First-principles data

Crystal; Symmetry; System; Functional; Remark; Result
C interstitial near the SiO2/4H-SiC(1-100) interface; -; 0.2 Å into the 4H-SiC from interface 1, bonded to 1 C + 1 O at charge +2, bonded to 1 C + 1 O + 1 Si at charge -4, Fermi level at the VBM of 4H-SiC, against graphite; HISS; "one site in one model; includes a wider rearrangement of the stack; probably a metastable form; not checked against measurements"; formation energy (charge 0) 1.29 eV
BN; F-43m; vacancy of B next to a vacancy of N, charge +1, spin 1/2, about Cs symmetry, nucleus: N with 3 B at 1.52 Å, with the most spin; PBEsol on HSE06 geometries; -; "isotropic ¹⁴N hyperfine coupling a 37.3 MHz; axial ¹⁴N hyperfine coupling b (A∥ = a + 2b) 25.2 MHz; quadrupole coupling eQVzz/h of ¹⁴N 1.07 MHz; net spin on the atom (in its Voronoi cell) 0.475 electrons"
quartz (SiO2); P3221, No. 154; Ir interstitial defect, minimum-energy configuration at every charge state; HSE06; "the supercell may bias an open shell's anisotropy; not checked against measurements"; "change in formation energy at a hydrostatic volume change of -1.5% (charge +1, Fermi level at the valence band top) 64 meV; change in formation energy at a hydrostatic volume change of +1.5% (charge +1, Fermi level at the valence band top) -56 meV; change in formation energy at -2% biaxial strain in the (001) plane (charge +1, Fermi level at the valence band top) 178 meV; change in formation energy at +2% biaxial strain in the (001) plane (charge +1, Fermi level at the valence band top) -131 meV; change in formation energy at -1% strain under uniaxial stress along [100] in the most favourable orientation (charge +1, Fermi level at the valence band top) 24 meV; change in formation energy at +1% strain under uniaxial stress along [100] in the most favourable orientation (charge +1, Fermi level at the valence band top) -32 meV"
B penetration into Ta(110); -; from the most stable adsorbed state of B to its most stable absorbed state at depth ≤ 2.15 Å, at 1.6 atoms/nm²; r2SCAN+rVV10 + harmonic transition-state theory on rescaled rev-vdW-DF2 geometries and vibrations; not checked against measurements; "log10 of the rate constant in s⁻¹ (200 °C) 2.1; log10 of the rate constant in s⁻¹ (300 °C) 4.0; log10 of the rate constant in s⁻¹ (400 °C) 5.3"
two-atom system of uncharged As and Hf in free space; -; lowest-lying state found, measured from the free-atom dissociation limit; scalar-relativistic PBE0; not checked against measurements; "interaction energy (0.35 Å apart) 8225.1 eV; interaction energy (0.4 Å apart) 5563.6 eV; interaction energy (0.45 Å apart) 3902.3 eV; interaction energy (0.5 Å apart) 2807.2 eV; interaction energy (0.6 Å apart) 1492.2 eV; interaction energy (0.7 Å apart) 818.8 eV"
gas-phase reaction WHCl3 → WCl2 + HCl; -; -; transition-state theory on r2SCAN-D4//PBE0-D3(BJ); "not checked against measurements; the products need a change of spin"; "log10 of the high-pressure rate constant in s⁻¹ (200 °C) -20.2; log10 of the high-pressure rate constant in s⁻¹ (300 °C) -14.1; log10 of the high-pressure rate constant in s⁻¹ (400 °C) -9.9"
vitreous InGaZnO4; -; one He atom, bottleneck in one cell, ring of 1 Ga + 2 In + 1 Zn + 4 O, center 1.52 Å from the closest atom of the pristine glass, closest contact d(He–O) = 2.07 Å; transition-state theory on r2SCAN+rVV10; "not checked against measurements; a learned potential made the glass; uncertain by an order of magnitude or more; a real film may be far more permeable"; "log10 of the permeability in mol/(m s Pa) (that cell's, dilute gas, 25 °C) -40.9; log10 of the permeability in mol/(m s Pa) (that cell's, dilute gas, 200 °C) -30.8; log10 of the permeability in mol/(m s Pa) (that cell's, dilute gas, 400 °C) -25.6"
gas-phase dissociative electron attachment e⁻ + Rh(MeCp)(CO) → Rh(CO)⁻ + MeCp; -; -; B2GP-PLYP-D3(BJ)//ωB97X-D3(BJ); "not checked against measurements; a ground state's spin is unsure"; thermochemical threshold energy at 0 K 1.64 eV
fluorite CeO2; -; substitutional Al impurity at the Ce site; HSE06; -; "distance from the Al atom to its nearest neighbour, O (charge +3) 1.84 Å; displacement of the Al atom from the lattice site (charge +3) 0.97 Å; distance from the Al atom to its nearest neighbour, O (charge +2) 1.85 Å; displacement of the Al atom from the lattice site (charge +2) 0.92 Å; distance from the Al atom to its nearest neighbour, O (charge +1) 1.89 Å; displacement of the Al atom from the lattice site (charge +1) 0.77 Å"
Au5Ca; F-43m, No. 216; r²SCAN geometry; HSE06 + Boltzmann transport with a constant mean free path; the same calculation in r2SCAN missed its lab check; "apparent carrier density from the size of the mean Hall coefficient at 295 K 4.98 ×10²² cm⁻³; Hall mobility at 295 K per nm of mean free path 0.636 cm²/(V s)"
bare NiAl(110); -; N atom (bonded to 2 H and C, and to Al of the surface) of intact adsorbed tBuNH2, coverage 1.08 per nm²; PBEsol ΔSCF on r2SCAN+rVV10 geometries; its lab check passed, but had no case like this; core-level N 1s binding energy (from the Fermi level, calibrated to one measured line) 399.86 eV
amorphous InGaZnO_x (In/Ga/Zn molar ratio 1/3/6); -; "O atom (neighbours Zn at 2.07 Å (which has 4 O), In at 2.10 Å (5 O), Zn at 2.11 Å (5 O), In at 2.12 Å (4 O); 2.76 Å from the defect) at an O vacancy (charge +1; the missing O was bonded to 3 In and 1 Zn; nearest metals In at 2.3 Å, Zn at 2.5 Å, In at 2.5 Å, In at 2.6 Å and In at 3.0 Å)"; HSE06 on r2SCAN geometries; "not checked against measurements; a learned potential made the glass; it may ionize in a larger cell; this form is never the stable one in HSE06"; "isotropic ¹⁷O hyperfine coupling -87.0 MHz; principal ¹⁷O hyperfine value (smallest in size) -74.0 MHz; principal ¹⁷O hyperfine value (middle in size) -74.0 MHz; principal ¹⁷O hyperfine value (largest in size) -113 MHz"
LaF3(s); P-3c1; etch reaction LaF3(s) + 2 H2(g) → LaH2F(g) + 2 HF(g); ωB97M-V//r2SCAN+rVV10; only r2SCAN+rVV10 has a lab check's verdict; overall reaction energy per atom removed 9.59 eV
a regular O atom near the interface of amorphous SiO2 on amorphous InGaZnO4 (model 2); -; 4.2 Å into the amorphous InGaZnO4 from interface 1, total charge +1, reaction: O-H → H on another O, sought towards the channel's middle; HISS; "one path at one site in one model; an end point may not be fully relaxed; not checked against measurements"; reaction energy (final less initial state) -0.77 eV
two-atom system of uncharged He and Rh in free space; -; pair potential normalized to the Coulomb repulsion of the bare nuclei, lowest electronic state obtained; scalar-relativistic r2SCAN; not checked against measurements; "screening function (0.7 Å apart) 0.0355; screening function (0.8 Å apart) 0.0243; screening function (0.9 Å apart) 0.0166; screening function (1 Å apart) 0.0111; screening function (1.1 Å apart) 0.00732; screening function (1.2 Å apart) 0.00472"
Al in place of one Mo atom 3.1 Å below the Si-terminated tetragonal MoSi2(112) surface; -; -; rev-vdW-DF2; -; "height of Al above the clean surface's top atoms -3.13 Å; displacement of Al from the lattice site 0.06 Å; distance from Al to the nearest Si 2.60 Å; distance from Al to the nearest Mo 3.13 Å; Bader charge of Al 1.56 e; largest displacement of a host atom 0.26 Å"
first intermediate in the aqueous cleavage of the Si-O bond of SiF3-OPO(OH)2 (a cluster model of phosphosilicate glass) by water (helped by H3PO4); -; "3 further explicit waters, etchant at 1 mol/L, associative path; at this point: adduct"; B3LYP-D4/C-PCM; -; Si-O distance (bond to the leaving group) 1.656 Å
Sn4Ni3; C2/m, No. 12; r²SCAN geometry, b < c < a setting; LAK; -; mean Fermi velocity 6.93 ×10⁵ m/s
reaction C2H5* + O* → CH3CH* + OH* on the Ir(111) surface; -; -; optB88-vdW//rev-vdW-DF2; not checked against measurements; reaction energy (each species adsorbed separately) 0.18 eV
wurtzite Al0.75Sc0.25N:Si with 6.25% cation-site substitution and 2.08% of cation sites vacant for charge compensation; -; unstressed, one Al32Sc12Si3N48 SQS, uniform polarity inversion across the flat-layer hexagonal state; r2SCAN+rVV10; "this method missed its lab check; real films switch at far lower fields"; "intrinsic coercive field from the path's steepest slope (forward) 19.1 MV/cm; intrinsic coercive field from the path's steepest slope (backward) 20.5 MV/cm"
amorphous Al2O3 with 7.2 OH/nm²; -; "reaction O-H* + Ru(EtCp)2 → O-Ru(EtCp)* + EtCpH (Ru(EtCp)2 = bis(ethylcyclopentadienyl)ruthenium) at a full inhibitor layer of (dimethylamino)trimethylsilane (bound by SiMe3(NMe2) + H* → SiC3H9* + C2H7N; 2.7 per nm²), 1.11 nm² supercell"; rev-vdW-DF2//r2SCAN+rVV10; "not checked against measurements; one patch of a glass that a learned potential made; the slab has a lower form"; reaction energy (from the separated reactants to the separated products) 1.99 eV
Cl segregant at the coincidence interface between Cu(111) and β-Si3N4(0001); -; most stable solute position, Γ = 1/0.50 atoms/nm², 9:1 interface supercell, twisted by 0°, Si3N4 lattice strained -0.3% and -0.3%; r2SCAN; an idealized interface, with no sites tried inside the Si3N4; "shortest Cl-Si distance from the solute 2.14 Å; shortest Cl-Cu distance from the solute 2.28 Å; shortest Cl-N distance from the solute 2.82 Å; Bader charge of the Cl solute -0.75 e; Voronoi volume of the Cl solute 15.8 Å³"
amorphous HfO2 with 6.7 OH/nm²; -; "reaction O-H* + Hf(MeCp)2Me(OMe) → O-Hf(MeCp)2(OMe)* + CH4 (Hf(MeCp)2Me(OMe) = methoxo(methyl)bis(methylcyclopentadienyl)hafnium) at a full inhibitor layer of butylphosphonic acid (bound by BuPO3H2 + OH* → PC4H10O3* + H2O; 3.3 per nm²), 1.19 nm² supercell"; rev-vdW-DF2//r2SCAN+rVV10; "not checked against measurements; a spectator ligand has slipped on or left its metal; one patch of a glass that a learned potential made; the separated products may be too high"; reaction energy (from the separated reactants to the separated products) 0.09 eV
first transition state in the aqueous cleavage of the Si-C bond of SiF3-CH3 (a cluster model of a low-k organosilicate) by acid hydrolysis with H3O⁺; -; "3 further explicit waters, etchant at 1 mol/L, associative path; at this point: Si-O forms and H transfer"; B3LYP-D4/C-PCM; -; "Si-C distance (bond to the leaving group) 1.846 Å; magnitude of the imaginary frequency 75 cm-1; Si-O distance (forming bond) 1.859 Å; angle between the forming bond and the bond to the leaving group 108 degrees"